First-principles data

* Pd$_{13}$Te$_2$ (space group P$\bar{1}$, No. 2): DFT (r2SCAN) mean atomic volume 15.9 Å³/atom
* Sr$_5$Bi$_2$Sb$_2$ (space group Cmce, No. 64): r2SCAN+rVV10 mean atomic volume 36.1 Å³/atom
* IrBi3 (space group No. 62): r2SCAN+D4 mean atomic volume 27.5 Å³/atom
* YTaCo$_4$B$_4$ (space group P4/mmm, No. 123): DFT-PBEsol mean atomic volume 10.4 Å³/atom